Calculated properties

We ran LAK on r2SCAN geometries on a Ga atom (bonded to 4 O at 1.80 to 1.88 Å) in low-density amorphous InGaZnO4 (4.75 g/cm³) (defect-free, quenched sample 3) (remark: such values missed their lab check; a learned potential made the glass) and found that its nuclear quadrupole coupling constant C_Q of ⁷¹Ga is -11.8 MHz.